crystal, case, functional, remark, result
α-cristobalite SiO2(101) with single silanols (one OH per surface Si) at 4.9 per nm², "reaction O-AlEt2* → O-Al(CH2CH2)* + C2H6 (hydrogen transfer between ligands; following O-H* + AlEt3 → O-AlEt2* + C2H6; the grafted Al is bonded to one O and one OH of the surface), 1.63 nm² surface cell", transition-state theory on ωB97M-V//r2SCAN+rVV10, not checked against measurements; a lower path may exist, log10[k(100 °C)/s⁻¹] -29.3; log10[k(200 °C)/s⁻¹] -20.4; log10[k(300 °C)/s⁻¹] -14.5; log10[k(400 °C)/s⁻¹] -10.4
amorphous InGaZnO4, "O atom (neighbours Ga at 1.85 Å (which has 3 O), Zn at 1.93 Å (4 O), In at 2.09 Å (6 O); 3.51 Å from the defect) at an O vacancy (charge +1; the missing O was bonded to 1 In, 1 Ga and 1 Zn; nearest metals Zn at 1.9 Å, Ga at 2.0 Å, In at 2.6 Å, Ga at 2.6 Å and In at 2.9 Å)", HSE06 on r2SCAN geometries, not checked against measurements; a learned potential made the glass; it may ionize in a larger cell; this form is never the stable one in HSE06, ¹⁷O isotropic hfcc -23.6 MHz; principal ¹⁷O hyperfine coupling constant of smallest magnitude -12.0 MHz; intermediate-magnitude principal component of the oxygen-17 hyperfine interaction -12.5 MHz; ¹⁷O HFC tensor principal value of greatest magnitude -46.4 MHz